Simulation summary

| Compound | Space group | Theory | Result |
|---|---|---|---|
| Sn2Pd3Ag3 | Pm, #6 | SevenNet-0 (machine-learned potential) | bulk modulus 95 GPa |
| HgPbS2 | P3m1, #156 | HSE06@PBE | computed band gap 1.29 eV |